Simulation summary

According to rev-vdW-DF2, monoclinic Ge4SSe3 (P21) (-1.2% [010] uniaxial strain) has an energy relative to the unstrained cell of 0.261 meV/atom and a uniaxial stress, positive in tension of -0.256 GPa. According to PET-OMAD-S (machine-learned potential), an ultrathin sheet of Sn3Se5S (in-plane strain: -1%, biaxial) has an energy relative to the unstrained cell of 2.048 meV/atom and a mean in-plane stress, positive in tension of -0.812 N/m. At the GFN1-xTB (tight binding) level, α-GaN ((11-20) biaxial strain, ε∥ = +3%, ε⊥ = 0) shows an energy relative to the unstrained cell of 15.96 meV/atom and a mean in-plane stress, positive in tension of 6.114 GPa. According to MACE-MPA-0 (machine-learned potential), B2 AlRu (Pm-3m) (ε_biax = -2.4% in the (001) plane) has an energy relative to the unstrained cell of 20.16 meV/atom and a mean in-plane stress, positive in tension of -9.904 GPa.